Calculated properties

Crystal & Symmetry & Case & Method & Remark & Result & lab value \\
\hline
PtNi$_2$Cu$_3$ & Cm & neutral point defect Ni$_\text{Pt}$, 36-atom cell & PBEsol & - & mean outward shift of the defect site's first shell of neighbours -0.040 Å; largest shift of a host atom 0.051 Å & - \\
Pt$_5$Al & C2/m & - & SevenNet-l3i5 (machine-learned potential) & - & energy of formation -0.43 eV/atom & - \\
ordered Cd$_{0.8}$Hg$_{0.2}$Se$_{0.2}$Te$_{0.8}$ & Cm & (010) face, 9.1 Å film & HSE06 & - & calculated band gap 1.90 eV & - \\
PdSnSe$_4$ & C2/m & - & rVV10 & - & lowest optical phonon at the zone centre (negative if imaginary) 74.18 cm⁻¹ & - \\
KCl$_2$ & C2/m & (010) face, 8.6 Å film & LDA & - & electron affinity 3.94 eV & - \\
V & Fd$\bar{3}$m & (111) face, 9.9 Å film & PBEsol & - & work function 4.59 eV & V (Im-3m): work function 4.3 eV (bulk) \\
TiZnIn$_2$ & P4/mmm & point defect Mn$_\text{Ti}$, 12.5% Mn & HSE06 & doubtful & net spin moment of the cell 4.644 μB & - \\
Mg$_4$PdBi & C2/c & neutral point defect V$_\text{Mg}$ (4-fold site), 24-atom cell & HISS & - & density of states within about 0.4 eV of the Fermi level 0.279 states/eV per atom & - \\
TaIr$_5$Al$_4$ & P4/mmm & neutral point defect Al$_\text{Ir}$ (8-fold site), 40-atom cell & PBEsol & - & density of states within about 0.4 eV of the Fermi level 0.248 states/eV per atom & - \\
Pt$_2$NiAl$_3$ & P$\bar{4}$m2 & point defect Pd$_\text{Pt}$, 1 in 8 & r2SCAN+rVV10 & - & density of states within about 0.4 eV of the Fermi level 0.475 states/eV per atom & - \\
ordered MoGe$_{0.5}$Si$_{1.5}$ & P4mm & (110) face, 6.8 Å film & r²SCAN & - & density of states within about 0.2 eV of the Fermi level 0.638 states/eV per atom & - \\
Sr$_2$MnTeO$_6$ & I4/m & (100) face, 8.4 Å film & r²SCAN & not the ground state & largest spin moment on one atom 3.319 μB & - \\
HfSe3 & P21/m & Te substituting for Se (site 2 of 3), 1 in 24 & HSE06+D3(BJ) & doubtful: it includes the strain energy of another functional's geometry & substitution energy 0.53 eV & - \\
ordered Sr$_{0.75}$Ca$_{0.25}$Ag & P4/mmm & - & PBEsol & - & density of states within about 0.4 eV of the Fermi level 0.684 states/eV per atom & - \\
Pd$_2$Ge & I4/mmm & point defect Ga$_\text{Ge}$, 1 in 8 & r2SCAN+SOC & - & density of states within about 0.4 eV of the Fermi level 0.416 states/eV per atom & - \\
PdSn$_5$ & Fmmm & point defect Ga$_\text{Sn}$ (site 1 of 3), 1 in 20 & HSE06 & - & density of states within about 0.4 eV of the Fermi level 0.381 states/eV per atom & - \\
SrCaMgP$_2$ & - & (110) surface slab, about 8 Å thick (on the ordered crystal's own axes), with Ba for the outermost Ca & MGGAC & - & calculated smallest direct gap 1.324 eV & - \\
Zr2Ti3C5 & R-3m & neutral Ti-on-Zr antisite, 40-atom cell & r²SCAN & - & density of states within about 0.4 eV of the Fermi level 0.145 states/eV per atom & - \\
Au$_2$Ag$_3$ & - & (0001) surface slab, about 12 Å thick ({111} on the underlying cubic axes), with Pd for the outermost Ag & LDA+SOC & - & density of states within about 0.2 eV of the Fermi level 0.596 states/eV per atom & - \\
ordered Cd$_{0.25}$Zn$_{0.75}$Se & Pmm2 & neutral point defect V$_\text{Zn}$ (site 1 of 2), 32-atom cell, from the pure elements & LDA & doubtful: it includes the strain energy of another functional's geometry & defect formation energy 3.44 eV & - \\
Rh$_4$CoNi$_5$ & C2/m & (100) face, 12.8 Å film & HSE06 & doubtful: the run may have ended in a false, metastable or unconverged electronic or spin state & density of states within about 0.2 eV of the Fermi level 0.367 states/eV per atom; spin polarisation near the Fermi level -33.74 % & - \\
MgSO$_4$ & I4$_1$/amd & (110) face, 4.7 Å film & HSE06 & - & surface energy 0.35 J/m2 & - \\
MgLa$_2$YO & P4/mmm & - & HISS & - & density of states within about 0.4 eV of the Fermi level 0.698 states/eV per atom & - \\
LiScAuAl & F$\bar{4}$3m & (110) face, 9.0 Å film & WC & doubtful: it includes the strain energy of another functional's geometry & surface energy 1.45 J/m2 & - \\